Simulation summary

the aqueous cleavage of the Si-O bond of SiF3-OSi(CH3)3 (a cluster model of a silylated oxide or low-k film) by HF, 3 further explicit waters, etchant at 1 mol/L, associative path
functional: r²SCAN-D4/SMD//B3LYP-D4
remark: this method missed its lab check
Gibbs free energy of the reactant complex relative to the separated reactants at 25 °C: 24.2 kJ/mol
Gibbs energy change at 25 °C on going from the separated reactants to transition state 1 (Si-F formation accompanied by 2 H transfers): 36.0 kJ/mol
ΔG of the first intermediate (adduct) vs. separated reactants at 25 °C: 9.8 kJ/mol
ΔG‡ of TS2 measured from the separated reactants at 25 °C (Si–O formation with 2 H transfers): 29.4 kJ/mol
ΔG(IM2) relative to isolated reactants (adduct, T = 25 °C): 3.2 kJ/mol
Gibbs energy ΔG at 25 °C of transition state 3 (silicon–oxygen bond cleavage accompanied by hydrogen transfer) referenced to infinitely separated reactants: 40.3 kJ/mol

bare Ru(0001) as against amorphous SiO2 with 4.1 × 10¹⁴ OH/cm², initial uptake of tricarbonyl(trimethylenemethane)ruthenium after the inhibitor 1-hexyne (100 Pa; a full layer wherever it stays), at 10 Pa precursor
functional: transition-state theory on optB88-vdW//r²SCAN+rVV10 (no better than guessing on published processes)
remark: r2SCAN+rVV10 missed its lab check on sticking probabilities; first steps on ideal surfaces, not a film's selectivity; one patch of a glass that a learned potential made; the limits are for a further step that takes 1 s or no time; the reference surface relaxed to a lower form; the slab has a lower form; this approach missed its lab check on selectivity; uptake on Ru(0001) may be too low
lower limit of the common logarithm of the Ru(0001)-to-SiO2 uptake-rate ratio at 250 °C: -71.3
lower limit of the common logarithm of the Ru(0001)-to-SiO2 uptake-rate ratio at 350 °C: -59.7
upper limit of log10(R_Ru(0001)/R_SiO2) for uptake at 250 °C: -69.0
upper limit of log10(R_Ru(0001)/R_SiO2) for uptake at 350 °C: -55.8

amorphous HfO2 film on amorphous SiO2, O atom (bonded to 3 Hf at 2.07 to 2.31 Å and 1 Ti at 2.67 Å; bonded to the added Ti; 1.6 Å into the amorphous HfO2 from the interface) at Ti on Hf's site (charge -4; spin moment 2 μB; at the interface) in a stack
functional: r²SCAN ΔSCF on HSE06 geometries
remark: atoms' shifts narrowly missed their lab check; one small model of the interface; the mean of any spin-split line; includes a wider rearrangement of the stack; atoms move off their sites
O 1s chemical shift relative to the same atom in the absence of the defect: -2.33 eV

hexagonal Ru2Sc (P63/mmc), (10-10) single crystal, transport along [-12-10], fully diffuse surface scattering (p = 0)
functional: r²SCAN + a Boltzmann size-effect model
remark: not checked against measurements; its bulk resistivity comes from a calculation that missed its lab check
resistivity at 295 K for a film thickness of 5 nm: 87.6 micro-ohm cm
resistivity at 295 K for a film thickness of 10 nm: 80.7 micro-ohm cm
resistivity at 295 K for a film thickness of 20 nm: 77.3 micro-ohm cm